- a-InGaZnO4 at a low density of 5.53 g/cm³, Ga atom (bonded to 4 O; 2.54 Å from the defect) at interstitial H (charge -1; as H on metal; nearest metals Ga at 1.5 Å, Ga at 2.5 Å, Ga at 2.6 Å, Zn at 3.2 Å and Ga at 3.4 Å): r2SCAN (remark: such values missed their lab check; a learned potential made the glass; usually not the lowest form at this charge; includes a lasting rearrangement of the glass; the sign means little, as η is near 1) quadrupole coupling C_Q of ⁷¹Ga -19.4 MHz, field-gradient asymmetry η 0.91
- MgO (Fm-3m), Cr on Mg's site, charge +1, 3 unpaired electrons: HSE06 distance from Cr to O (the 6 nearest O) 2.02 Å, stretching force constant between Cr and O (the 6 nearest O) 3.8 eV/Å²
- aluminum nitride (AlN), C_i, charge 0, spin 1, about Cs symmetry, nucleus: Al with 4 N at 1.87 to 1.90 Å, 4.59 Å from the atom with the most spin, mean of 2 alike: HSE06 (remark: the ground state is unsure; the isotropic part lacks core polarization) isotropic ²⁷Al hyperfine coupling a 5.33 MHz, axial ²⁷Al hyperfine coupling b (A∥ = a + 2b) 0.45 MHz
- clean RuAl(110) slab, Cl atom (in Cl3MoO; bonded to Mo, and to Ru of the surface) of reacted MoOCl4 (split into Cl3MoO (on Al and Ru) and Cl (on Al and Ru)), coverage 1.00 per nm²: r2SCAN on r2SCAN+rVV10 geometries (remark: other products may be lower) Bader charge of Cl (ground state) -0.48 e, Bader charge of Cl (with the core hole, counting its charge) -0.01 e, adsorbate's gain of Bader electrons with the core hole (which overstates the charge transfer) 0.72
- non-crystalline HfO2 with 6.7 surface OH groups per square nanometer, reaction HfCl4 → HfCl3* + Cl* at a full inhibitor layer of (dimethylamino)trimethylsilane (bound by SiMe3(NMe2) + H* → SiC3H9* + C2H7N; 2.5 per nm²), less one molecule per cell,, 1.19 nm² cell: rev-vdW-DF2//r2SCAN+rVV10 (remark: not checked against measurements; an unconfirmed saddle; one patch of a glass that a learned potential made) transition-state energy (relative to the separated reactants) -1.20 eV, activation barrier (from the adsorbed state) 0.86 eV, shift of the transition-state energy by the inhibitor (inhibited less uninhibited surface, each at its best site) 0.56 eV
- non-crystalline In–Ga–Zn oxide with [In]:[Ga]:[Zn] = 1:1:2, In atom (bonded to 5 O; to 6 O without the defect; 3.47 Å from the defect) at an O vacancy holding one H (charge +1; as H on metal; the missing O was bonded to 3 In and 1 Zn; nearest metals Zn at 1.9 Å, In at 2.2 Å, In at 2.3 Å, In at 2.7 Å and Zn at 3.6 Å): r2SCAN (remark: such values missed their lab check, which had only other elements; a learned potential made the glass; includes a lasting rearrangement of the glass) quadrupole coupling C_Q of ¹¹⁵In -325 MHz, field-gradient asymmetry η 0.23
- HCl adsorbate on the W-terminated face of bare WC(0001), coverage 1.14 per nm², intact: vdW-DF2 (remark: at best metastable, as a reacted form is lower in r2SCAN+rVV10) shortest bond from adsorbate Cl to surface W 3.00 Å
- H-terminated Ge(001)-(2×1) except at the reaction site, reaction Ge2H6(g) → GeH3* + GeH3* (dissociative adsorption; GeH3 goes to the Ge atom and GeH3 to the Si atom) at the two atoms of one dimer (bare Ge and bare Si), 2.56 nm² cell: HSE06-D3(BJ)//r2SCAN+rVV10 (remark: not checked against measurements; other bonds change too; the product isn't quite the equation's) reaction energy (from the separated reactants to the product) -1.20 eV
- the gas-phase reaction SiH3(NiPr2) + H2O → SiH2(NiPr2)(OH) + H2: transition-state theory on ωB97M-V//PBE0-D3(BJ) (remark: not checked against measurements; the barrier from the reactants' complex may be much higher) log10 of the rate per molecule in s⁻¹ under 100 Pa of the co-reactant (200 °C) -13.1, log10 of the rate per molecule in s⁻¹ under 100 Pa of the co-reactant (300 °C) -10.6, log10 of the rate per molecule in s⁻¹ under 100 Pa of the co-reactant (400 °C) -8.7
- gaseous La(OH)3, name: trihydroxolanthanum: binary-encounter-Bethe (BEB) theory on Hartree-Fock orbitals with an ωB97M-V threshold (remark: not checked against measurements; Hartree-Fock's electronic state may differ from DFT's) peak total electron-impact ionization cross section 10.6 Å², electron energy at the peak of the ionization cross section 88 eV
- one Ni atom on free-standing single-layer h-BN with an SW (55-77) defect, at the transition state for passing through: r2SCAN+rVV10 (remark: the atom heals the defect) deformation energy of the sheet 2.56 eV
- adsorbed Rh cluster of size n = 3 on an isolated MoS2 monolayer with a 1/16 fraction of S vacancies in its top S plane, lowest form found, unreacted with the surface: PBEsol (remark: the same calculation in r2SCAN+rVV10 missed its lab check) energy per atom relative to the bulk metal 1.44 eV, binding energy per atom against free atoms (positive if bound) 5.23 eV
- non-crystalline In-Ga oxide of metal composition In:Ga = 3:1, O atom (bonded to 1 In and 2 Ga; 2.72 Å from the defect) at interstitial H (charge -1; as H on metal; nearest metals Ga at 1.5 Å, In at 2.3 Å, In at 2.5 Å, In at 3.3 Å and Ga at 3.4 Å): r2SCAN (remark: not checked against measurements; a learned potential made the glass; usually not the lowest form at this charge; includes a lasting rearrangement of the glass; without the cell's charged background, about 0.2 eV higher per unit of positive charge; with the core hole its sign may differ) initial-state O 1s binding-energy shift (relative to its element's mean in the defect-free film) -0.10 eV, initial-state O 1s binding-energy shift (relative to the same atom without the defect) -0.12 eV
- gas-phase dissociative electron attachment e⁻ + SiEtF3 → SiF3⁻ + C2H5: ωB97M-V//ωB97X-D3(BJ) (remark: not checked against measurements) thermochemical threshold energy at 0 K 1.69 eV
- Cp adsorbed on Ru(10-15): r2SCAN+rVV10//rev-vdW-DF2 (remark: the same calculation in rev-vdW-DF2 missed its lab check) formation energy (against CH4(g) and H2(g)) 3.78 eV
- wurtzite AlN doped with 8.33% La on the cation sites, stress-free, one quasi-random Al44La4N48 cell: LDA longitudinal sound speed along c at open circuit 9.58 km/s
- β-Si3N4(0001) slab carrying 6.0 OH and 6.0 NH surface groups per nm², reaction O-H* + Ru(acac)2(CO)2 → O-Ru(acac)(CO)2* + Hacac (Ru(acac)2(CO)2 = bis(acetylacetonato)dicarbonylruthenium), 1.50 nm² cell, gas at 10 Pa: transition-state theory on HSE06-D3(BJ)//r2SCAN+rVV10 (remark: r2SCAN+rVV10 missed its lab check on sticking probabilities; the saddle may be that of another motion; the slab has a lower form) log10 of the net rate per site in s⁻¹, ignoring competing reactions (150 °C) -4.8, log10 of the net rate per site in s⁻¹, ignoring competing reactions (250 °C) -4.3, log10 of the net rate per site in s⁻¹, ignoring competing reactions (350 °C) -4.0, log10 of the net rate per site in s⁻¹, ignoring competing reactions (450 °C) -3.8
- α-quartz SiO2(0001) surface at a geminal hydroxyl coverage of 9.7 nm⁻², surface Si atom (bonded to 3 O, and to N of the adsorbate; 1.0 Å below the adsorbate-free surface's top heavy atom) beside reacted NH (turned into H2NO (with OH from the slab, on Si)), coverage 0.70 per nm²: r2SCAN ΔSCF on r2SCAN+rVV10 geometries (remark: its lab check passed, but had no case like this; other products may be lower) core-level Si 2p3/2 binding energy (from the vacuum level of the adsorbate-free surface, calibrated to one measured line) 108.35 eV, core-level Si 2p3/2 binding-energy shift (relative to the substrate's own line) -0.34 eV, initial-state part of the Si 2p3/2 shift (relative to the substrate's own line) -0.39 eV, final-state (screening) part of the Si 2p3/2 shift (relative to the substrate's own line) 0.05 eV
- O vacancy (V_O) in an MIM stack of amorphous HfO2 with TaN(001) electrodes, 4.8 more O atoms/nm², 7.9 Å from the electrode's outer plane at interface 1, in the amorphous HfO2, at a site bonded to 4 Hf, 8.0×10¹³ per cm²: HSE06 (remark: one site in one model; only metastable here; not checked against measurements) formation energy at the electrode's Fermi level (against O2 molecules) 5.96 eV, scavenging energy to move this site's O into the electrode (negative if favourable) (in a vacancy of N that the electrode already has) 4.41 eV, energy to move this site's O to the nearer interface (negative if favourable) 2.76 eV
- 180° domain wall parallel to (31-40) in ZnO (wurtzite, P6_3mc), an IDB* with a kink every 3½ cells, whose step moves those kinks, at -3% biaxial strain across the polar axis: HSE06 on r2SCAN+rVV10 geometries (remark: not checked against measurements) wall energy 187.7 mJ/m², barrier for the whole wall to move one step 92.0 mJ/m²
- gas-phase electron-impact dissociative ionization Ru(allyl) + e⁻ → Ru⁺ + allyl + 2e⁻: CCSD(T)//ωB97X-D3(BJ) (remark: not checked against measurements; a large triples correction; an atom's spin-orbit lowering may be too small) thermochemical threshold energy at 0 K 10.04 eV
- Si(100)-2×1 fully covered by Br-Si-Si-Br dimers, one impact of a neutral 5 eV H atom, incident along the normal, aimed at a point 0.1 Å from the highest Si atom, on a line that passes 0.77 Å from Br 2.1 Å above the top and 0.10 Å from Si at the top, slab at 0 K: r2SCAN molecular dynamics (remark: one trajectory, not a mean) greatest depth of the H (below the host's highest atom, negative above it) 3.38 Å, closest approach of the projectile to any Br atom 1.05 Å, closest approach of the projectile to any Si atom 1.12 Å
- slab model of the antipolar orthorhombic Pbca Hf0.5Zr0.5O2 (010) surface (free-standing, 5 cation layers), indexed on a 10.0 × 5.2 × 5.1 Å cell, Hf and Zr in alternate planes, bare: one-shot HSE06 on r2SCAN+rVV10 orbitals and geometries (remark: this method missed its lab check; the k-mesh can miss a band edge) ionisation energy (from the bulk band edge, face with the higher vacuum level) 9.85 eV, ionisation energy (from the bulk band edge, face with the lower vacuum level) 8.97 eV
- amorphous In-Ga-Zn oxide (In:Ga:Zn = 3:1:1), In atom (with a share of the trapped electrons; neighbours O at 2.13, 2.14, 2.18 and 2.22 Å; nearest metal In at 3.24 Å; 1.91 Å from the defect) at an O vacancy (charge 0; the missing O was bonded to 3 In; nearest metals In at 1.9 Å, In at 1.9 Å, In at 2.0 Å, Ga at 3.5 Å and In at 3.8 Å): HSE06 ΔSCF on r2SCAN geometries (remark: not checked against measurements; a learned potential made the glass) core-level In 3d binding-energy shift (relative to its element's mean in the defect-free film) 0.05 eV
- O vacancy near the amorphous HfO2/amorphous Al2O3 interface, 4.1 Å into the amorphous HfO2 from interface 2, at a site bonded to 3 Hf: HSE06 (remark: one site in one model; the glass itself may hold the carrier; a lower structure may be missing; this method missed its lab check) transition level above valence band of amorphous HfO2 (+2/+1) 4.79 eV, transition level below conduction band of amorphous HfO2 (+2/+1) 0.77 eV, transition level above valence band of amorphous Al2O3 (+2/+1) 4.53 eV, transition level below conduction band of amorphous Al2O3 (+2/+1) 0.91 eV
- non-crystalline In–Ga–Zn oxide with [In]:[Ga]:[Zn] = 1:2:1, Zn atom (bonded to 4 O; 3.97 Å from the defect) at an O vacancy holding two H (charge 0; as two H on metals; the missing O was bonded to 1 In, 2 Ga and 1 Zn; nearest metals Ga at 1.8 Å, Ga at 2.1 Å, In at 2.1 Å, Zn at 2.6 Å and Zn at 3.6 Å): LAK on r2SCAN geometries (remark: such values missed their lab check; a learned potential made the glass) quadrupole coupling C_Q of ⁶⁷Zn 18.0 MHz
- t-Hf0.5Zr0.5O2:Ga (P42/nmc) with 12.5% Ga on the cation sublattice and 3.12% charge-compensating V_O on the O sublattice, clamped to the polar phase's (001) plane at +2% biaxial strain, in its own lowest orientation, one quasi-random Hf14Zr14Ga4O62 cell: r2SCAN+rVV10 (remark: not checked against measurements; the tetragonal cell is distorted, and is tetragonal only on average) shortest edge of the pseudocubic cell 5.009 Å, middle edge of the pseudocubic cell 5.115 Å, longest edge of the pseudocubic cell 5.356 Å
- thermal ALD of Mo on Mo(110) from MoO2(acac)2, then chd, doses: 10 Pa for 2 s then 100 Pa for 10 s, with 5 s purges, acac: acetylacetonate, chd: 1,3-cyclohexadiene: a mean-field microkinetic model on rev-vdW-DF2 (worse than guessing on published processes) (remark: this model missed its lab check; the model has no sink for the precursor's carbon, so any that stays limits growth; no growth of Mo, with solid C favoured; that may be false, as this functional puts deposition too far uphill) net Mo growth per cycle (100 °C) 0.00 atoms/nm², net Mo growth per cycle (200 °C) 0.00 atoms/nm², net Mo growth per cycle (300 °C) 0.00 atoms/nm²
- pseudomorphic W on bare θ-TaN(0001), ending in Ta, 3 monolayers: r2SCAN+rVV10 (remark: the slab's magnetism may be an artefact) work function 4.68 eV, shortest distance from the first layer to substrate Ta 2.74 Å, Bader charge per atom of the first layer -0.21 e, magnitude of the top layer's Hirshfeld spin moment per atom 0.00 μB, top layer's d-band centre relative to the Fermi level 0.02 eV
- Pd (Fm-3m), Cd impurity on the (111) surface, unreconstructed, with the A step (close-packed, with a square microfacet), on the vicinal (557) surface with terraces 13.4 Å wide, one Cd per 8.2 Å of step, with Cd attached to the step as an adatom: PBEsol (remark: converged only to about 0.04 eV) change in the work function from the clean surface's -0.22 eV
- otherwise uncovered (10-10) surface of Al0.25Ga0.75N, reaction H* + H* → H2(g) (recombinative desorption) at two bonded surface atoms (Ga-H and N-H), 1.29 nm² cell: HSE06-D3(BJ)//r2SCAN+rVV10 (remark: r2SCAN+rVV10 missed its lab check on barriers; one random arrangement of the alloy) activation barrier 2.54 eV, reverse barrier (from the adsorbed products) 0.68 eV
- COH(ads) → OH(ads) + C(ads) on mixed-terminated (Al/Sc) Al3Sc(111): harmonic transition-state theory on optB88-vdW//rev-vdW-DF2 (remark: the same calculation in rev-vdW-DF2 missed its lab check on barriers; an adsorbed atom has sunk below the surface; no saddle, as the path falls straight to the products) log10 of the backward rate constant in s⁻¹ (300 °C, per site at unit coverages) -11.7